Relaxed structures from a DFT study of Cr on Si's site at the 90° Shockley partial in Si (Fd-3m)

They can include metastable forms and reference structures, such as a clean host or a free molecule. Learned potentials proposed many of the starting structures, and made any amorphous part.

The defect in the dipole's cell (CrSi575, net moment 2 μB), relaxed in r2SCAN:
576
Lattice="18.8433 -18.9121 -0.0004 21.0148 18.9121 -0.0003 0 0 15.3992" pbc="T T T"
Si 16.445 -12.999 0.039
Si 23.08 -12.994 0.044
Si 18.662 -12.21 0.035
Si 25.253 -12.162 0.038
Si 11.928 -9.855 0.026
Si 7.476 -6.654 0.048
Si 9.707 -5.786 0.044
Si 30.72 3.359 0.04
Si 30.713 5.781 0.034
Si 32.943 6.655 0.039
Si 26.256 9.06 0.001
Si 28.496 9.859 0.029
Si 15.151 12.198 0.005
Si 21.752 12.212 0.034
Si 17.332 13.01 0.028
Si 23.967 12.999 0.045
Si 21.004 -16.154 0.095
Si 16.534 -15.36 0.075
Si 9.697 -3.37 0.066
Si 31.77 -2.865 0.099
Si 5.065 -2.748 0.104
Si 37.877 -0.398 0.141
Si 35.332 2.743 0.076
Si 8.649 2.898 0.128
Si 4.337 3.566 0.099
Si 17.226 15.362 0.072
Si 23.868 15.359 0.086
Si 19.404 16.164 0.081
Si 2.477 0.401 0.185
Si 35.58 0.377 0.157
Si 4.736 -0.393 0.257
Si 31.276 -0.587 0.43
Si 9.094 0.619 0.531
Si 11.365 0.63 1.424
Si 29.055 -0.625 1.486
Si 15.751 -0.395 1.696
Si 26.426 -3.597 1.828
Si 13.152 -3.473 1.824
Si 19.897 -3.544 1.838
Si 28.637 -2.908 1.808
Si 15.453 -2.74 1.822
Si 22.13 -2.738 1.836
Si 22.388 -0.387 1.791
Si 18.016 0.396 1.764
Si 24.631 0.413 1.763
Si 18.289 2.746 1.82
Si 24.963 2.756 1.842
Si 11.778 2.912 1.785
Si 20.526 3.549 1.836
Si 13.993 3.598 1.804
Si 14.054 5.937 1.843
Si 15.292 -9.841 1.925
Si 21.943 -9.849 1.919
Si 28.521 -9.801 1.871
Si 17.523 -9.057 1.916
Si 24.139 -9.044 1.912
Si 30.739 -6.792 1.868
Si 17.557 -6.694 1.878
Si 24.16 -6.701 1.875
Si 13.086 -5.854 1.878
Si 19.79 -5.903 1.873
Si 26.365 -5.934 1.856
Si 27.26 3.501 1.856
Si 20.632 5.909 1.87
Si 27.334 5.875 1.894
Si 16.257 6.713 1.862
Si 22.866 6.7 1.882
Si 9.686 6.796 1.863
Si 16.275 9.06 1.894
Si 22.899 9.063 1.917
Si 11.905 9.805 1.87
Si 25.13 9.848 1.931
Si 18.475 9.858 1.911
Si 18.434 12.212 1.947
Si 17.68 -16.147 2.005
Si 19.881 -15.355 2.009
Si 13.087 -13.021 1.97
Si 19.779 -12.998 1.966
Si 15.314 -12.212 1.959
Si 21.978 -12.203 1.961
Si 10.815 -9.026 1.953
Si 10.828 -6.621 1.957
Si 32.913 -5.972 1.95
Si 6.319 -5.886 1.978
Si 32.852 -3.641 2.009
Si 6.245 -3.514 2.015
Si 34.982 -2.756 2.014
Si 8.467 -2.648 2.026
Si 31.95 2.659 2.004
Si 5.438 2.768 2.033
Si 34.172 3.519 1.997
Si 7.567 3.659 2.04
Si 7.508 5.99 1.969
Si 29.597 6.626 1.951
Si 29.611 9.032 1.953
Si 25.107 12.219 1.964
Si 20.632 13.006 1.96
Si 20.524 15.363 2
Si 22.723 16.153 2.014
Si 1.381 -0.402 2.088
Si 38.971 0.402 2.065
Si 34.592 -0.412 2.156
Si 5.809 0.422 2.202
Si 32.309 0.317 2.304
Si 8.088 -0.311 2.389
Si 12.38 -0.303 3.421
Si 28.053 0.312 3.48
Si 25.758 -0.398 3.632
Si 14.676 0.407 3.597
Si 25.425 -2.741 3.743
Si 12.028 -2.645 3.741
Si 19.082 -0.398 3.705
Si 21.334 0.411 3.723
Si 15 2.752 3.722
Si 17.222 3.543 3.747
Si 10.774 3.758 3.736
Si 18.637 -9.843 3.846
Si 25.225 -9.827 3.841
Si 20.852 -9.05 3.839
Si 27.421 -9.053 3.797
Si 14.169 -9.048 3.846
Si 14.199 -6.667 3.808
Si 20.884 -6.691 3.802
Si 27.425 -6.733 3.783
Si 29.643 -6.054 3.781
Si 16.453 -5.902 3.798
Si 23.099 -5.889 3.796
Si 29.65 -3.75 3.751
Si 16.553 -3.539 3.755
Si 23.203 -3.532 3.761
Si 18.814 -2.75 3.759
Si 28.4 2.659 3.757
Si 21.608 2.762 3.763
Si 23.869 3.552 3.773
Si 17.323 5.901 3.783
Si 23.971 5.915 3.807
Si 10.78 6.062 3.776
Si 12.999 6.74 3.775
Si 19.54 6.699 3.798
Si 26.224 6.683 3.823
Si 13.003 9.059 3.796
Si 19.57 9.058 3.832
Si 15.198 9.84 3.83
Si 21.785 9.851 3.845
Si 21.002 -16.153 3.941
Si 16.552 -15.35 3.927
Si 16.453 -12.99 3.889
Si 23.08 -12.994 3.892
Si 18.669 -12.203 3.885
Si 25.254 -12.161 3.887
Si 11.93 -9.848 3.877
Si 7.476 -6.654 3.898
Si 9.707 -5.786 3.894
Si 9.697 -3.37 3.916
Si 35.354 2.76 3.934
Si 30.729 3.385 3.901
Si 4.336 3.566 3.946
Si 30.719 5.799 3.888
Si 32.95 6.665 3.891
Si 26.255 9.062 3.855
Si 28.496 9.858 3.879
Si 15.167 12.174 3.87
Si 21.751 12.212 3.879
Si 17.34 13.003 3.882
Si 23.967 12.999 3.892
Si 17.239 15.355 3.929
Si 23.868 15.359 3.931
Si 19.416 16.163 3.937
Si 31.778 -2.885 3.953
Si 5.065 -2.747 3.95
Si 37.933 -0.393 4.015
Si 2.472 0.402 4.016
Si 8.648 2.897 3.978
Si 4.732 -0.392 4.095
Si 35.671 0.402 4.057
Si 31.333 -0.607 4.325
Si 9.091 0.618 4.381
Si 29.094 -0.617 5.324
Si 11.362 0.628 5.275
Si 15.75 -0.394 5.551
Si 22.438 -0.387 5.633
Si 18.013 0.398 5.623
Si 24.709 0.403 5.591
Si 11.777 2.91 5.636
Si 28.521 -9.799 5.719
Si 30.739 -6.785 5.716
Si 17.562 -6.69 5.728
Si 24.167 -6.694 5.724
Si 13.087 -5.852 5.728
Si 19.795 -5.899 5.723
Si 26.373 -5.924 5.703
Si 26.441 -3.586 5.67
Si 13.151 -3.472 5.675
Si 19.905 -3.54 5.687
Si 28.656 -2.898 5.655
Si 15.452 -2.74 5.674
Si 22.142 -2.735 5.683
Si 18.287 2.748 5.672
Si 24.982 2.751 5.687
Si 27.282 3.482 5.693
Si 13.992 3.598 5.656
Si 20.524 3.551 5.69
Si 14.053 5.937 5.697
Si 20.631 5.911 5.722
Si 27.343 5.864 5.739
Si 16.259 6.706 5.714
Si 22.864 6.701 5.735
Si 9.685 6.797 5.712
Si 11.904 9.81 5.719
Si 13.094 -13.013 5.821
Si 19.787 -12.992 5.816
Si 15.321 -12.207 5.81
Si 21.984 -12.198 5.812
Si 15.296 -9.836 5.776
Si 21.948 -9.844 5.769
Si 17.528 -9.053 5.767
Si 10.816 -9.023 5.804
Si 24.144 -9.038 5.761
Si 10.828 -6.618 5.808
Si 32.918 -5.979 5.803
Si 6.317 -5.883 5.827
Si 7.507 5.991 5.819
Si 29.601 6.631 5.805
Si 29.611 9.037 5.805
Si 16.28 9.05 5.75
Si 22.897 9.065 5.769
Si 18.478 9.852 5.761
Si 25.128 9.851 5.782
Si 18.443 12.205 5.798
Si 25.104 12.222 5.814
Si 20.64 13.002 5.811
Si 17.696 -16.14 5.858
Si 19.892 -15.348 5.86
Si 32.861 -3.648 5.864
Si 6.243 -3.511 5.864
Si 34.992 -2.759 5.866
Si 8.465 -2.647 5.876
Si 1.419 -0.399 5.939
Si 39.033 0.414 5.92
Si 31.965 2.666 5.856
Si 5.434 2.768 5.883
Si 34.186 3.528 5.851
Si 7.565 3.659 5.889
Si 20.536 15.357 5.852
Si 22.733 16.152 5.863
Si 34.628 -0.412 6.018
Si 5.797 0.42 6.05
Si 8.081 -0.31 6.237
Si 32.347 0.328 6.175
Si 12.375 -0.303 7.271
Si 28.12 0.323 7.347
Si 14.669 0.407 7.447
Si 25.811 -0.399 7.492
Si 27.425 -9.047 7.647
Si 27.431 -6.727 7.631
Si 29.65 -6.044 7.632
Si 16.456 -5.899 7.648
Si 23.105 -5.884 7.645
Si 29.665 -3.737 7.602
Si 16.558 -3.536 7.605
Si 23.213 -3.527 7.609
Si 18.822 -2.748 7.608
Si 25.439 -2.738 7.59
Si 12.026 -2.645 7.591
Si 19.104 -0.398 7.552
Si 21.371 0.406 7.567
Si 28.424 2.671 7.611
Si 14.998 2.751 7.573
Si 21.618 2.76 7.611
Si 17.22 3.543 7.599
Si 23.88 3.543 7.619
Si 10.773 3.759 7.586
Si 17.323 5.9 7.637
Si 10.779 6.064 7.626
Si 12.997 6.746 7.626
Si 19.538 6.701 7.65
Si 13 9.068 7.648
Si 16.461 -12.985 7.74
Si 23.082 -12.991 7.744
Si 18.675 -12.199 7.736
Si 25.255 -12.158 7.738
Si 11.933 -9.845 7.728
Si 18.642 -9.839 7.697
Si 25.228 -9.823 7.691
Si 14.172 -9.045 7.697
Si 20.856 -9.046 7.689
Si 7.474 -6.651 7.747
Si 14.201 -6.664 7.658
Si 20.89 -6.687 7.652
Si 9.706 -5.785 7.744
Si 30.727 5.802 7.739
Si 23.975 5.908 7.655
Si 26.228 6.676 7.667
Si 32.956 6.669 7.743
Si 19.57 9.06 7.685
Si 26.256 9.059 7.702
Si 15.199 9.838 7.68
Si 21.785 9.853 7.697
Si 28.494 9.864 7.727
Si 15.171 12.171 7.723
Si 21.752 12.213 7.734
Si 17.347 12.996 7.728
Si 23.967 13.001 7.745
Si 21.004 -16.151 7.795
Si 16.562 -15.344 7.778
Si 9.695 -3.369 7.765
Si 31.801 -2.888 7.813
Si 5.066 -2.747 7.803
Si 37.982 -0.392 7.848
Si 35.369 2.763 7.785
Si 8.646 2.898 7.827
Si 30.751 3.387 7.758
Si 4.338 3.568 7.798
Si 17.253 15.345 7.775
Si 23.869 15.361 7.785
Si 19.427 16.16 7.783
Si 2.475 0.403 7.882
Si 35.745 0.414 7.884
Si 4.734 -0.391 7.954
Si 31.439 -0.6 8.216
Si 9.087 0.619 8.23
Si 11.358 0.629 9.124
Si 29.165 -0.635 9.212
Si 15.749 -0.394 9.395
Si 26.445 -3.587 9.518
Si 13.151 -3.472 9.524
Si 19.911 -3.538 9.537
Si 28.662 -2.906 9.515
Si 15.452 -2.74 9.522
Si 22.152 -2.734 9.533
Si 22.463 -0.388 9.49
Si 18.014 0.397 9.461
Si 24.752 0.395 9.452
Si 18.289 2.747 9.52
Si 24.992 2.748 9.54
Si 11.775 2.911 9.485
Si 27.287 3.484 9.541
Si 13.99 3.598 9.504
Si 20.526 3.551 9.535
Si 14.053 5.937 9.544
Si 15.298 -9.836 9.626
Si 21.948 -9.844 9.62
Si 28.522 -9.793 9.57
Si 17.529 -9.052 9.617
Si 24.145 -9.037 9.611
Si 30.737 -6.77 9.575
Si 17.564 -6.689 9.577
Si 24.17 -6.692 9.574
Si 13.087 -5.852 9.578
Si 19.798 -5.898 9.572
Si 26.377 -5.924 9.553
Si 20.632 5.911 9.57
Si 27.345 5.867 9.589
Si 29.599 6.642 9.647
Si 16.257 6.709 9.566
Si 22.865 6.701 9.581
Si 9.686 6.801 9.563
Si 16.279 9.054 9.604
Si 22.898 9.065 9.617
Si 11.902 9.822 9.573
Si 25.13 9.85 9.63
Si 18.477 9.855 9.614
Si 17.692 -16.143 9.714
Si 19.889 -15.35 9.713
Si 13.098 -13.015 9.671
Si 19.785 -12.994 9.668
Si 15.323 -12.207 9.66
Si 21.983 -12.198 9.663
Si 10.817 -9.022 9.654
Si 10.828 -6.617 9.657
Si 32.922 -5.978 9.654
Si 6.318 -5.884 9.678
Si 32.86 -3.65 9.731
Si 6.243 -3.512 9.716
Si 35.001 -2.775 9.704
Si 8.465 -2.647 9.727
Si 31.988 2.631 9.7
Si 5.437 2.769 9.734
Si 34.193 3.524 9.702
Si 7.566 3.661 9.74
Si 7.508 5.993 9.669
Si 29.61 9.043 9.651
Si 18.44 12.208 9.654
Si 25.105 12.221 9.664
Si 20.637 13.004 9.664
Si 20.533 15.36 9.707
Si 22.73 16.154 9.718
Si 1.405 -0.399 9.803
Si 34.741 -0.419 9.826
Si 39.01 0.408 9.794
Si 5.802 0.422 9.905
Si 32.525 0.305 10.037
Si 8.083 -0.31 10.09
Si 12.376 -0.303 11.119
Si 28.168 0.324 11.244
Si 14.672 0.407 11.294
Si 12.027 -2.645 11.44
Si 19.092 -0.398 11.391
Si 25.837 -0.427 11.371
Si 21.351 0.409 11.398
Si 14.999 2.751 11.421
Si 17.221 3.542 11.447
Si 10.773 3.759 11.436
Si 18.638 -9.843 11.547
Si 25.232 -9.818 11.541
Si 14.171 -9.047 11.546
Si 20.853 -9.049 11.54
Si 27.429 -9.035 11.497
Si 14.2 -6.666 11.507
Si 20.888 -6.69 11.502
Si 27.438 -6.711 11.484
Si 29.652 -6.004 11.488
Si 16.455 -5.901 11.496
Si 23.105 -5.888 11.496
Si 29.702 -3.681 11.469
Si 16.556 -3.538 11.453
Si 23.215 -3.531 11.462
Si 25.451 -2.761 11.451
Si 18.819 -2.749 11.454
Si 28.431 2.685 11.463
Si 21.615 2.761 11.456
Si 23.877 3.548 11.462
Si 17.324 5.9 11.486
Si 23.973 5.912 11.501
Si 10.78 6.064 11.475
Si 12.998 6.743 11.473
Si 19.539 6.701 11.498
Si 26.227 6.68 11.515
Si 13.001 9.063 11.493
Si 19.57 9.059 11.535
Si 15.196 9.843 11.534
Si 21.785 9.852 11.546
Si 21.005 -16.151 11.647
Si 16.548 -15.354 11.632
Si 16.452 -12.994 11.592
Si 23.084 -12.989 11.594
Si 18.668 -12.204 11.587
Si 25.258 -12.154 11.588
Si 11.933 -9.846 11.577
Si 7.475 -6.653 11.598
Si 9.706 -5.785 11.594
Si 9.696 -3.369 11.616
Si 31.801 -2.7 11.594
Cr 30.756 -0.459 11.566
Si 35.354 2.743 11.641
Si 30.749 3.405 11.584
Si 4.339 3.569 11.649
Si 30.723 5.813 11.575
Si 32.953 6.668 11.589
Si 26.256 9.061 11.55
Si 28.495 9.861 11.579
Si 15.163 12.179 11.579
Si 21.752 12.212 11.584
Si 17.34 13.003 11.584
Si 23.968 13 11.594
Si 17.24 15.353 11.633
Si 23.868 15.36 11.636
Si 19.416 16.161 11.64
Si 5.065 -2.747 11.654
Si 37.944 -0.395 11.734
Si 2.476 0.403 11.736
Si 8.647 2.897 11.677
Si 4.735 -0.392 11.806
Si 35.682 0.385 11.788
Si 9.091 0.619 12.081
Si 11.362 0.629 12.974
Si 15.749 -0.395 13.243
Si 28.995 -0.594 13.303
Si 22.425 -0.389 13.315
Si 18.013 0.397 13.309
Si 24.692 0.403 13.277
Si 11.777 2.911 13.334
Si 28.521 -9.796 13.418
Si 30.734 -6.781 13.41
Si 17.558 -6.697 13.426
Si 24.161 -6.701 13.427
Si 13.086 -5.853 13.427
Si 19.792 -5.904 13.421
Si 26.367 -5.937 13.411
Si 26.434 -3.603 13.394
Si 13.151 -3.472 13.373
Si 19.903 -3.543 13.383
Si 28.646 -2.903 13.39
Si 15.453 -2.74 13.371
Si 22.141 -2.738 13.379
Si 18.288 2.746 13.368
Si 24.979 2.751 13.381
Si 27.277 3.489 13.392
Si 13.992 3.597 13.354
Si 20.525 3.551 13.383
Si 14.054 5.936 13.393
Si 20.632 5.91 13.419
Si 27.341 5.869 13.434
Si 16.258 6.708 13.415
Si 22.865 6.701 13.43
Si 9.686 6.8 13.411
Si 11.903 9.814 13.414
Si 13.071 -13.046 13.518
Si 19.783 -12.997 13.517
Si 15.301 -12.226 13.509
Si 21.981 -12.202 13.512
Si 15.287 -9.85 13.475
Si 21.944 -9.848 13.469
Si 17.52 -9.062 13.466
Si 10.816 -9.025 13.503
Si 24.14 -9.043 13.462
Si 10.828 -6.619 13.506
Si 6.318 -5.885 13.528
Si 32.893 -5.93 13.484
Si 32.818 -3.581 13.517
Si 31.907 2.59 13.527
Si 34.138 3.482 13.543
Si 7.508 5.992 13.518
Si 29.601 6.629 13.499
Si 29.611 9.034 13.503
Si 16.278 9.053 13.453
Si 22.898 9.065 13.467
Si 25.13 9.85 13.479
Si 18.476 9.856 13.464
Si 18.438 12.21 13.503
Si 25.106 12.22 13.514
Si 20.636 13.003 13.514
Si 17.689 -16.146 13.563
Si 19.887 -15.352 13.563
Si 6.244 -3.512 13.566
Si 34.968 -2.749 13.553
Si 8.466 -2.647 13.577
Si 34.445 -0.429 13.648
Si 32.024 0.179 13.618
Si 39.011 0.407 13.648
Si 5.437 2.768 13.584
Si 7.567 3.66 13.59
Si 20.53 15.358 13.557
Si 22.728 16.152 13.568
Si 1.406 -0.401 13.655
Si 5.803 0.421 13.755
Si 8.085 -0.31 13.94
Si 12.379 -0.303 14.969
Si 14.674 0.407 15.144
Si 27.905 0.351 15.139
Si 19.09 -0.399 15.241
Si 25.666 -0.403 15.226
Si 21.347 0.408 15.25
Si 27.421 -9.056 15.348
Si 27.424 -6.739 15.337
Si 29.643 -6.066 15.334
Si 16.453 -5.903 15.346
Si 23.092 -5.895 15.346
Si 29.656 -3.766 15.319
Si 16.554 -3.539 15.302
Si 23.191 -3.539 15.314
Si 18.817 -2.751 15.304
Si 25.409 -2.753 15.301
Si 12.028 -2.645 15.29
Si 28.373 2.677 15.328
Si 15 2.751 15.271
Si 21.612 2.76 15.305
Si 17.223 3.541 15.297
Si 23.873 3.548 15.312
Si 10.775 3.76 15.285
Si 17.324 5.899 15.335
Si 10.78 6.065 15.324
Si 12.999 6.744 15.322
Si 19.54 6.7 15.348
Si 13 9.065 15.341
Si 18.633 -9.849 15.396
Si 25.224 -9.829 15.391
Si 14.166 -9.052 15.395
Si 20.848 -9.055 15.389
Si 14.198 -6.67 15.356
Si 20.879 -6.696 15.352
Si 23.973 5.912 15.351
Si 26.226 6.679 15.365
Si 19.57 9.059 15.384
Si 15.19 9.857 15.372
Si 21.785 9.851 15.396
